{"formula": "InGaZnO4 (amorphous)", "case": "O atom (of a hydroxyl; neighbours Ga at 1.98 Å (which has 5 O), In at 2.20 Å (6 O), Zn at 2.30 Å (5 O); H at 0.969 Å; 0.97 Å from the defect) at interstitial H (charge +1; as a hydroxyl; nearest metals Zn at 2.5 Å, Ga at 2.5 Å, In at 2.6 Å, Zn at 2.6 Å and In at 2.9 Å)", "xc": "r2SCAN with a full core hole", "remark": "such values missed their lab check; a learned potential made the glass; includes a lasting rearrangement of the glass", "shift of the onset of the O K-edge absorption (relative to the same atom without the defect) [eV]": 1.69, "shift of the centroid of the O K-edge absorption (relative to the same atom without the defect) [eV]": 0.99}